We ran LDA on MgYPdAg (110) in F-43m, no. 216 (21.6 Å thin film) and found that its work function is 3.15 eV.

When the (010) surface of SrPt2As2 in P21/c (8.9 Å film) is calculated with mBEEF (remark: doubtful: the cells may differ in a second way, such as a distortion that only some of them made, so their differences needn't come from the stated change), the work function is 4.07 eV.

When V2Sn (101) in I4/mmm, no. 139 (15.2 Å thin film) is calculated with MS0, the work function is 3.42 eV.

When Ti2Ni3Cu3 (10-10) in R32, no. 155 (5.9 Å thin film) is calculated with HSE06, the work function is 4.24 eV.

When Ni2AuInSb (11-20) in P3m1, no. 156 (8.5 Å thin film) is calculated with rVV10, the work function is 4.73 eV.

When SrAg2SbAs (100) in P4/nmm, no. 129 (11.5 Å thin film) is calculated with LDA, the work function is 4.41 eV.

When SrCo2GeP (100) in I4mm, no. 107 (3.8 Å thin film) is calculated with r2SCAN+rVV10, the work function is 4.39 eV.

We ran r2SCAN on Pd6InBi2 (10-10) in P-62m, no. 189 (13.0 Å thin film) and found that its work function is 4.33 eV.

When Zr2CoGe (001) in P21/m, no. 11 (6.9 Å thin film) is calculated with vdW-DF-cx, the work function is 2.65 eV.

We ran HSE06 on V5Al (100) in Cmmm, no. 65 (4.3 Å thin film) and found that its work function is 4.83 eV.

When a (110) film of Pd2AgGa (about 8 Å thick, with Li for the outermost Ag) is calculated with r2SCAN (remark: doubtful), the work function is 4.26 eV.

We ran PBEsol on a (010) film of Bi5Sb7 (about 13 Å thick ({11-20} on the underlying hexagonal axes), with Sn for the outermost Sb) and found that its work function is 4.12 eV.

When Sc5ZrIn4 (101) in P4/mmm, no. 123 (9.7 Å thin film) is calculated with PBEsol, the work function is 3.58 eV.

We ran PBEsol on ZrMnGe (010) in Pnma, no. 62 (3.7 Å thin film) and found that its work function is 4.08 eV.

When a slab cut parallel to the (0001) plane of MgAg3Zn3 (around 9 Å in thickness, indices relative to the ordered structure's axes, outermost Ag exchanged for Cu) is calculated with HSE06, the work function is 4.31 eV.

We ran PBEsol on the (111) surface of Nb2Ru6B in Fm-3m (4.5 Å film) and found that its work function is 5.07 eV.

When a slab cut parallel to the (100) plane of Sc3SiN (around 9 Å in thickness, indices relative to the ordered structure's axes, outermost Sc exchanged for Lu) is calculated with HSE06, the work function is 2.76 eV.

We ran HSE06 on a slab cut parallel to the (110) plane of Mn2CoZn (~8 Å thick, outermost Zn replaced by Mg) (remark: doubtful) and found that its work function is 3.63 eV.

When Ta2VFe (110) in P4/mmm, no. 123 (8.7 Å thin film) is calculated with r2SCAN (remark: doubtful), the work function is 4.60 eV.

When Mg5TiIr6 (001) in Immm, no. 71 (13.0 Å thin film) is calculated with HSE06, the work function is 4.11 eV.

When BaAu2GaGe (100) in P4/nmm, no. 129 (6.9 Å thin film) is calculated with HSE12s+SOC, the work function is 3.47 eV.

We ran r2SCAN on As_{Te} (next to 1 V and 2 Zr) in a sheet of ZrVTe4 (substitution level 1/24) (remark: doubtful) and found that its work function is 5.28 eV.

We ran PBEsol on InGeTe3 (010) in P21/m, no. 11 (6.4 Å thin film) and found that its work function is 5.11 eV.

When ordered Zr0.5Ti0.5N (10-10) in P-3m1, no. 164 (3.6 Å thin film) is calculated with r2SCAN, the work function is 3.53 eV.

When Hf6In5Sb (010) in Cmmm, no. 65 (6.6 Å thin film) is calculated with mBEEF, the work function is 4.10 eV.

When the (100) surface of RhPt2B in Pmmn (4.2 Å film) is calculated with HSE06, the work function is 5.03 eV.

When the (010) surface of GdSi in Pnma (5.8 Å film) is calculated with PBEsol+SOC, the work function is 3.37 eV.

When the (001) surface of Mg8Ga in I4/mmm (6.6 Å film) is calculated with PBEsol, the work function is 3.56 eV.

We ran PBEsol on the (11-20) surface of NbAuAl in P-6m2 (13.1 Å film) and found that its work function is 4.71 eV.

When LaIrAuGa2 (100) in P4/nmm, no. 129 (8.6 Å thin film) is calculated with vdW-DF-C09, the work function is 3.56 eV.

We ran HSE06 on Mo3Cr4 (110) in I4/mmm, no. 139 (4.2 Å thin film) and found that its work function is 4.62 eV.

We ran r2SCAN on the (110) surface of CoNiCu3 in I4mm (3.5 Å film) and found that its work function is 4.76 eV.